{"formula": "KSrZrNbO6", "sg": "P4/nmm", "case": "+2.25% biaxial strain in the (001) plane, other dimensions held", "xc": "r²SCAN", "average nearest-neighbor distance ⟨d_NN⟩ [Å]": 2.203, "shortest bond length from K to its first coordination sphere [Å]": 2.916, "distance from potassium to the furthest atom in its first coordination sphere [Å]": 2.953}
{"formula": "RhPd2", "sg": "C2/m", "case": "-2.25% uniaxial strain along [100], other dimensions held", "xc": "PBE", "average nearest-neighbor distance ⟨d_NN⟩ [Å]": 2.686, "shortest bond length from Rh to its first coordination sphere [Å]": 2.649, "distance from rhodium to the furthest atom in its first coordination sphere [Å]": 2.777}
{"formula": "InGaO3", "sg": "R3c", "case": "+3% biaxial strain in the (0001) plane, other dimensions held", "xc": "PBEsol", "average nearest-neighbor distance ⟨d_NN⟩ [Å]": 2.015, "shortest bond length from O to its first coordination sphere [Å]": 1.978, "distance from oxygen to the furthest atom in its first coordination sphere [Å]": 2.272}
{"formula": "Ca2TiRuO6", "sg": "P4/mmm", "case": "on the lattice of Sr2TiRuO6", "xc": "PBE", "average nearest-neighbor distance ⟨d_NN⟩ [Å]": 2.120, "average nearest-neighbor distance at the 12-coordinate Ca site [Å]": 2.788}
{"formula": "CaNbO2S", "sg": "P4/mmm", "case": "on the lattice of SrNbO2S", "xc": "LDA", "average nearest-neighbor distance ⟨d_NN⟩ [Å]": 2.256, "average nearest-neighbor distance at the 12-coordinate Ca site [Å]": 3.044}
{"formula": "ordered Ge0.2Si0.8C", "sg": "R3m", "case": "on the lattice of SnSi4C5", "xc": "PBE", "average nearest-neighbor distance ⟨d_NN⟩ [Å]": 1.950, "average nearest-neighbor distance at the 4-coordinate Ge site [Å]": 2.003}
{"formula": "Hf4SSe6Te", "sg": "P3m1", "case": "+3% uniaxial strain along [1-100], other dimensions held", "xc": "PBE+D3(BJ)", "average nearest-neighbor distance ⟨d_NN⟩ [Å]": 2.665, "shortest bond length from Se to its first coordination sphere [Å]": 2.646, "distance from selenium to the furthest atom in its first coordination sphere [Å]": 2.715}
{"formula": "FeCo2Ni", "sg": "P4mm", "case": "on the lattice of FeCo2Pd", "xc": "PBE", "average nearest-neighbor distance ⟨d_NN⟩ [Å]": 2.547, "average nearest-neighbor distance at the 12-coordinate Ni site [Å]": 2.611}